Simulation summary

With r2SCAN on r2SCAN+rVV10 geometries, we obtain for a surface Zn atom (bonded to 3 O, and to N of the adsorbate; 0.2 Å above the adsorbate-free surface's top heavy atom) beside the adsorbed product of the step SiMe3(NMe2) → SiMe3* + NMe2* on bare (101̄0) facet of hexagonal wurtzite ZnO (surface coverage 0.75 nm⁻²) (remark: the product may have lower forms) a Bader charge of Zn (ground state) of 1.24 e and a Bader charge of Zn (with the core hole, counting its charge) of 1.76 e. With r2SCAN meta-GGA, we obtain for Zn_Ga in InGaZnO₄ in P2/m (-1 charge state, Ga and Zn arranged in ordered rows) a Bader charge of Zn (mean over 4 atoms 3.3 Å from the defect's centre) of 1.32 e and a Bader charge of In (one atom 3.6 Å from the defect's centre) of 1.93 e.